First-principles data

compound, case, theory, remark, shortest O–Ti bond length [Å], maximum bond distance r_max(O–Ti) [Å]
"TiN(111), with a full layer of O in the places of the next N, and H on one O in three", "surface O atom (bonded to 3 Ti; level with the adsorbate-free surface's top heavy atom) beside reacted O2 (turned into HO2 (with H from the slab, on Ti)), coverage 1.08 per nm²", r2SCAN+rVV10, an idealized termination; other products may be lower, 1.84, 2.04